Task: estimate the DFT-r2SCAN result for tetragonal YMgPd6 (No. 123).
Answer: mean Bader charge (Y) 1.74 e, mean Bader charge (Mg) 1.61 e and mean Bader charge (Pd) -0.56 e